Computed values

Q: What does mBJ give for Mo3WO12 (P1)?
A: The hole mass (harmonic mean over directions) is 2.842 m_e.